Computed values

- gas-phase dissociation SiCl3(NHMe) → SiCl2(NHMe) + Cl: ωB97M-V//ωB97X-D3(BJ) (remark: not checked against measurements) bond dissociation energy at 0 K 4.84 eV
- gas-phase dissociation AlH3(NMe3) → AlH2(NMe3) + H: ωB97M-V//ωB97X-D3(BJ) (remark: not checked against measurements) bond dissociation energy at 0 K 3.87 eV
- gas-phase dissociation SbH2Et → SbH2 + C2H5: r2SCAN-D4//ωB97X-D3(BJ) (remark: not checked against measurements) bond dissociation energy at 0 K 2.02 eV
- gas-phase dissociation SiMe2(OiPr) → SiMe(OiPr) + CH3: B2GP-PLYP-D3(BJ)//ωB97X-D3(BJ) (remark: not checked against measurements) bond dissociation energy at 0 K 2.17 eV
- gas-phase dissociation Cu(nacnac)(PH3) → Cu(nacnac) + PH3, nacnac: N,N'-dimethyl-2,4-pentanediiminato: r2SCAN-D4//ωB97X-D3(BJ) (remark: not checked against measurements) bond dissociation energy at 0 K 1.34 eV
- gas-phase bond fission of GeOF yielding GeO + F: r2SCAN-D4//ωB97X-D3(BJ) (remark: not checked against measurements) bond dissociation energy at 0 K 2.85 eV
- the gas-phase dissociation Ir(CO)(PMe3) → Ir(PMe3) + CO: r2SCAN-D4//ωB97X-D3(BJ) (remark: not checked against measurements) bond dissociation energy at 0 K 2.60 eV
- loss of N$_2$ from Co(CO)$_2$(NO)(N$_2$) to give Co(CO)$_2$(NO) in the gas phase: ωB97M-V//ωB97X-D3(BJ) (remark: not checked against measurements; spin-contaminated) bond dissociation energy at 0 K 0.45 eV